First-principles data

HSE06 on r2SCAN geometries gives an O atom (bonded to 1 In, 1 Ga and 2 Zn; 2.65 Å from the defect) at an O vacancy holding one H (charge -1; as H on metal; the missing O was bonded to 2 Ga and 1 Zn; nearest metals Zn at 1.4 Å, Ga at 1.4 Å, Ga at 2.0 Å, Zn at 3.4 Å and Zn at 3.7 Å) in amorphous InGaZnO$_{4}$ cooled from the melt at 3 K/ps (remark: such values missed their lab check; a learned potential made the glass; it may ionize in a larger cell; metals trap two of the electrons, and in HSE06 such forms are almost never as stable as charge +1) a ¹⁷O QCC (C_Q) of -3.56 MHz. scalar-relativistic r2SCAN predicts that an isolated pair of neutral Cu and In atoms (lowest electronic state found, spin-unrestricted) has a ⟨S²⟩(R = 0.3 Å) of 0.00, a ⟨S²⟩(R = 0.35 Å) of 0.00, a ⟨S²⟩(R = 0.4 Å) of 0.00, a ⟨S²⟩(R = 0.45 Å) of 2.01, a ⟨S²⟩(R = 0.5 Å) of 2.01 and a ⟨S²⟩(R = 0.6 Å) of 2.01. rev-vdW-DF2 predicts that the reaction of adsorbed NH$_{3}$ with adsorbed F to give adsorbed NH$_{2}$ and adsorbed HF on Ir(111) pre-covered with 13.6 F atoms per nm² (1.03 nm² cell) (remark: this method missed its lab check on clean surfaces' barriers; only an estimate, as no saddle converged) has an activation energy relative to the separately adsorbed reactants of 1.23 eV and a coverage-induced shift of the transition-state energy from its clean-surface value, both relative to the gas phase of -1.30 eV. HISS gives a near-interface Si dangling bond backed by three O, SiO$_{2}$ on Si$_{0.75}$Ge$_{0.25}$(110) strained to Si (4.3 Å into the amorphous SiO2 from interface 2, total charge 0, reaction: Si• + H2 → Si-H + H) (remark: one path at one site in one model; the reactants have a lower arrangement; the same calculation in HSE06 missed its lab check) an energy change from the isolated neutral dangling bond and gaseous H$_{2}$ to the initial state of 0.34 eV. r2SCAN+rVV10//rev-vdW-DF2 predicts that CH$_{3}$O/Co(0001) (0.85 nm² cell) (remark: not checked against measurements) has a coverage-dependent average formation energy per adsorbate, θ = 8.2 nm⁻², relative to CH$_{4}$, H$_{2}$O and H$_{2}$ in the gas phase of 0.48 eV, a coverage-dependent average formation energy per adsorbate, θ = 9.4 nm⁻², relative to CH$_{4}$, H$_{2}$O and H$_{2}$ in the gas phase of 0.60 eV and a coverage-dependent average formation energy per adsorbate, θ = 10.6 nm⁻², relative to CH$_{4}$, H$_{2}$O and H$_{2}$ in the gas phase of 0.76 eV. r2SCAN+rVV10 predicts that Sc-doped layered hexagonal GaN (50% of cation sites, layers held flat) (clamped to the wurtzite phase's (0001) plane at -1% biaxial strain, one quasi-random Ga24Sc24N48 cell) (remark: not checked against measurements) has a total energy difference with respect to the wurtzite-phase film of 228.1 meV per formula unit. harmonic transition-state theory on rev-vdW-DF2 predicts that COOH_ads → CO$_{2}$_ads + H_ads on silicon-terminated tetragonal WSi$_{2}$(112) (remark: this method missed its lab check on barriers) has a log10 of the forward rate constant in s⁻¹ at 200 °C of 12.6, a log10 of the forward rate constant in s⁻¹ at 300 °C of 12.7, a log10 of the forward rate constant in s⁻¹ at 400 °C of 12.8 and a log10 of the reverse rate constant in s⁻¹ at 300 °C, per site at unit coverages of 4.4. ωB97X-D3(BJ) gives gaseous AlH(OSiH3) (name: hydrido(siloxo)aluminium) an Al–H interatomic distance (central atom to ligand) of 1.603 Å, an Al–O interatomic distance of 1.692 Å and a H-Al-O bond angle of 116 degrees.